First-principles data

crystal  functional  r(Si···Br) of the scissile bond in the transition structure [Å]  magnitude of the TS imaginary frequency with the slab atoms held fixed [1/cm]  net charge on the adsorbate at the saddle point (Bader partitioning) [e]  change in forward activation energy on including zero-point energy [eV]
bond cleavage in adsorbed SiBrCl₂ yielding SiCl₂* + Br* on the Mo/Si termination of tetragonal MoSi₂(110)  rev-vdW-DF2  3.04  40  -0.57  0.00